Computed values

r2SCAN+rVV10 predicts that Cl4 Cs1 Hg1 Tl1 (space group P21/m, no. 11) has a mean energy of the filled mercury 5d states measured from the valence band edge of -5.59 eV, a number of electrons in occupied 3p states per Cl atom of 5.6 and a mean energy of the filled chlorine 3p states measured from the valence band edge of -1.53 eV.

DFT-r2SCAN predicts that Ga5 Ir6 Ti1 (space group Immm, no. 71) has a formation energy per atom of -0.6 eV per atom.